Simulation summary

Task: estimate the r2SCAN+U result for Na9ZnMn2O3F9 [#160].
Answer: maximum magnetic moment on an individual atom 3.99 Bohr magnetons, Js 0.00 T and energy of the lowest non-ferromagnetic order relative to the ferromagnetic state -124 meV per magnetic atom

Task: estimate the r²SCAN result for Zr7B8N3 [#166].
Answer: atomic volume 10.9 Å³/atom

Task: estimate the r²SCAN result for Sr2YBiSe5 [Cm].
Answer: mass per unit volume 5.09 g/cm3, signed distance to the hull of all other phases (positive above) 30 meV per atom and crystal binding energy relative to isolated atoms 4.28 eV atom⁻¹

Q: What does r²SCAN give for ZnGeSiO5 [#146]?
A: The magnetization M is 0.00 Bohr magnetons per atom.

Q: What does r²SCAN give for VCuSi [#62]?
A: The maximum magnetic moment on an individual atom is 1.01 Bohr magnetons, the Js is 0.00 T, the modulus of the electron spin polarization P(EF) is 0.00 % and the energy of the lowest non-ferromagnetic order relative to the ferromagnetic state is -18 meV per magnetic atom.

Q: What does r2SCAN+rVV10 give for La2AlSe5 [#14]?
A: The computed bandgap energy is 1.11 eV.

Task: estimate the HSE06 result for Ba3Mn2As2Te2 [Pnma].
Answer: computed Eg (direct) 1.90 eV and computed band gap in the presence of spin-orbit coupling 1.82 eV

Task: estimate the r²SCAN result for CsK4BaMg8Ga8(NO)F48·2H2O [#1].
Answer: computed Eg (direct) 1.19 eV